DFT results

crystal & space group & functional & remark & result \\
\hline
orthorhombic Lu3Pd & Pnma, #62 & r2SCAN+rVV10 & the magnetic order is undecided & largest local moment 0.05 Bohr magnetons; μ_0M 0.06 T; absolute DOS spin polarization at E_F 2 %; energetic preference for ferromagnetism over the lowest-lying alternative ordering 4 meV per magnetic atom \\
monoclinic Cu3Ni2TaO6 & C2/m, #12 & r2SCAN+U & - & largest local moment 1.68 Bohr magnetons; μ_0M 0.00 T; energetic preference for ferromagnetism over the lowest-lying alternative ordering -1 meV per magnetic atom \\